Simulation summary

Within rev-vdW-DF2 on r2SCAN+rVV10 geometries, one CO molecule in a-C:H with 36 at.% H (modeled as C96H54) (diffusion bottleneck in a single cell, its center 1.78 Å from the closest atom of the guest-free glass, closest contact d(C–H) = 1.85 Å) (remark: not checked against measurements; the glass is a bond-switching model; for the intact gas, which may also react with the glass; a lower path may be missing) is found to have an activation energy for permeation, from the gas phase to the top of the easiest path through the glass of 1.17 eV and a diffusion barrier (highest point on the lowest-barrier path through the glass, relative to the lowest-energy site) of 1.52 eV.

a 2Si+1Ga-backed N dangling-bond trap near Si3N4 on polar-face GaN (1.3 Å into the amorphous Si3N4 from interface 1, the Ga face, (0001), of GaN against Si3N4, total charge 0, reaction: N-H + H′2 → N-H′ + HH′) was studied in HSE06 (remark: one path at one site in one model; an end point may not be fully relaxed; the path dips below its end; not checked against measurements), where its reaction energy equals 0.00 eV.

Within r2SCAN, an O atom (bonded to 4 Zn; 3.09 Å from the defect) at interstitial H (charge -1; as H on metal; nearest metals Zn at 1.6 Å, Zn at 1.7 Å, Zn at 2.2 Å, Zn at 2.8 Å and Zn at 3.2 Å) in gallium zinc oxide (amorphous, 1 Ga per 5 Zn) (remark: such values missed their lab check; a learned potential made the glass; usually not the lowest form at this charge; includes a lasting rearrangement of the glass; the sign means little, as η is near 1) is found to have a C_Q (e²qQ/h) of ¹⁷O of 2.60 MHz and a η_Q of 0.91.

Within HSE06, the N_i defect in rhombohedral germanium(II) telluride (chemical potentials referenced to the elemental phases) (remark: a lower state may be missing; not checked against measurements) is found to have a midgap formation energy of 1.90 eV, a stable charge state q at midgap E_F of -1 e, an E_f(q = -1, E_F = E_VBM) of 2.26 eV and an E_f(q = -3, E_F = E_VBM) of 3.14 eV.

Within ωB97X-D3(BJ), gaseous RhHCl2 (name: dichlorohydridorhodium) (remark: a ground state's spin is unsure) is found to have a harmonic vibrational frequency of mode 1 of 6 (ascending order) of 70 cm-1, a harmonic vibrational frequency of mode 2 of 6 (ascending order) of 108 cm-1, a harmonic vibrational frequency of mode 3 of 6 (ascending order) of 355 cm-1, a harmonic vibrational frequency of mode 4 of 6 (ascending order) of 438 cm-1, a harmonic vibrational frequency of mode 5 of 6 (ascending order) of 595 cm-1 and a harmonic vibrational frequency of mode 6 of 6 (ascending order) of 2284 cm-1.

2L-WS2 on 1L-MoS2 (AbA BaB AbA stacking) (stacking listed bottom to top, anions in uppercase, layers strained to a common in-plane lattice constant) was studied in HSE06 on r2SCAN+rVV10 geometries (remark: not checked against measurements), where its proportion of the conduction-band-edge state localised in layer 2 from the bottom equals 0.00 % and its proportion of the conduction-band-edge state localised in layer 3 from the bottom equals 0.00 %.

the first transition state in the aqueous cleavage of the Si-O bond of Si(OH)2(O⁻)-OSiH3 (a cluster model of SiO2 in an alkali) by HF (3 further explicit waters, etchant at 1 mol/L, associative path; at this point: Si-F forms) was studied in B3LYP-D4/C-PCM, where its d(Si–O) for the bond to the leaving group equals 1.676 Å, its abs(ν_imag) equals 146 cm-1, its r(Si–F, forming) equals 2.169 Å and its attack angle relative to the bond to the leaving group equals 177 degrees.

Within r2SCAN+rVV10, a 2-ML-thick Mo film grown pseudomorphically on W(110) (remark: the added element's arrangement is assumed) is found to have a d-band centroid of outermost-layer Mo measured from the Fermi level of -0.21 eV.

Within r2SCAN+rVV10//rev-vdW-DF2, the reaction SiCl3* → SiCl2* + Cl* on Si-terminated tetragonal MoSi2(112) (remark: not checked against measurements) is found to have a surface reaction energy ΔE, each adsorbate in its own cell of -0.35 eV.

Within rev-vdW-DF2, CH2CHC adsorbed on Ir(211) is found to have a shortest adsorbate-to-substrate C–Ir bond distance of 2.03 Å, a r_max(C–C), adsorbate-internal bonds of 1.49 Å and a C–H bond length in the adsorbate of 1.10 Å.

Within r2SCAN, carbon (C) (Fd-3m) ([211] tensile deformation with full transverse and shear relaxation) is found to have a transverse strain along [01-1] at 1% tensile strain of -0.1 %, a transverse strain along [01-1] at 2.5% tensile strain of -0.2 %, a transverse strain along [01-1] at 5% tensile strain of -0.3 %, a transverse strain along [01-1] at 7.5% tensile strain of -0.4 %, a transverse strain along [01-1] at 10% tensile strain of -0.4 % and a transverse strain along [01-1] at 12.5% tensile strain of -0.5 %.

Within scalar-relativistic PBE0, an isolated Ti⁰–Nb⁰ atom pair (lowest state identified, spin-unrestricted SCF) (remark: unlike r2SCAN's) is found to have a net number of unpaired spins at a separation of 1.6 Å of 3.

An O atom (neighbours Ga at 1.88 Å (which has 3 O), Ga at 1.90 Å (4 O), Ga at 1.98 Å (5 O), In at 2.63 Å (6 O); 3.23 Å from the defect) at an O vacancy (charge +1; the missing O was bonded to 1 Ga and 3 Zn; nearest metals Ga at 1.6 Å, Zn at 2.0 Å, Zn at 2.7 Å, Zn at 2.8 Å and Ga at 3.6 Å) in amorphous InGaZnO4 was studied in HSE06 on r2SCAN geometries (remark: a learned potential made the glass; this form is never the stable one in HSE06), where its atomic s spin population ρ_s in the PAW sphere equals 0.003 electrons and its on-site p spin magnetisation within the PAW radius equals 0.057 electrons.

the gas-phase reaction Mo(NtBu)2(Me-amd)2 → Mo(NtBu)2(Me-amd) + Me-amd (Me-amd: N,N'-dimethylacetamidinato) was studied in a collision-limit estimate on ωB97M-V//PBE0-D3(BJ) (remark: not checked against measurements), where its log10(k∞,max/s⁻¹) at 200 °C equals -9.1, its log10(k∞,max/s⁻¹) at 300 °C equals -3.8 and its log10(k∞,max/s⁻¹) at 400 °C equals 0.0.

one hydrogen atom introduced into the amorphous Pd78Cu6Si16 structure (in one cell, at the highest saddle of the easiest endless path, with nearby atoms Cu 1.67, Pd 1.70, Pd 1.76 Å away, without zero-point energy) was studied in r2SCAN (remark: this method missed its lab check on diffusion barriers; for H in metallic glasses such barriers are mostly above the measured ones; a learned potential made the glass), where its permeability activation energy E_Φ per atom referenced to H2(g) equals 0.08 eV and its diffusion energy barrier equals 0.30 eV.

The Mo_Al defect in alpha-aluminum(III) oxide (R-3c) (charge +3, defect conc. 1E20 cm-3, w/o free-carrier scattering) was studied in r2SCAN + T-matrix and Boltzmann transport (remark: this method missed its lab check on dopants that give free carriers; the defect's scattering is probably a little low), where its average phonon-defect scattering rate at 2 THz equals 2.5 ns⁻¹, its average phonon-defect scattering rate at 3 THz equals 27 ns⁻¹, its average phonon-defect scattering rate at 4 THz equals 320 ns⁻¹, its average phonon-defect scattering rate at 6 THz equals 200 ns⁻¹, its average phonon-defect scattering rate at 8 THz equals 210 ns⁻¹ and its average phonon-defect scattering rate at 12 THz equals 200 ns⁻¹.